[CCSD(T)//PBE0-D3(BJ)] gas-phase reaction InCl2(OMe) → InCl(OMe) + Cl (remark: not checked against measurements): ΔH_diss(298 K) of the bond = 358.5 kJ mol⁻¹
[ωB97M(2)//PBE0-D3(BJ)] gas-phase reaction AgCl(NH3) → AgCl + NH3 (remark: not checked against measurements): ΔH_diss(298 K) of the bond = 129.1 kJ mol⁻¹